DFT results

formula  system  functional  remark  initial-state contribution to the Ga 1s binding energy shift from the average over Ga atoms in the defect-free film [eV]  Ga 1s binding energy shift in the initial-state approximation, relative to the same atom without the defect [eV]
InGaZnO$_4$ (amorphous)  Ga atom (bonded to 6 O; 3.73 Å from the defect) at an O vacancy holding one H (charge +1; as H on metal; the missing O was bonded to 1 In, 1 Ga and 1 Zn; nearest metals Ga at 1.7 Å, Zn at 2.1 Å, In at 2.3 Å, Zn at 2.8 Å and Zn at 3.0 Å)  r2SCAN  not checked against measurements; a learned potential made the glass; without the cell's charged background, about 0.2 eV higher per unit of positive charge; with the core hole its sign may differ  -0.09  -0.01